Calculated properties

fluorine at a coherent Σ3 (111)[1-10] twin boundary in face-centered cubic rhodium, substitutional at Rh site, 5.33 solute atoms/nm²
functional: r2SCAN
shortest F-Rh distance: 2.39 Å
Bader charge of the F solute: -0.70 e
expansion normal to the boundary, relative to the clean one: -0.06 Å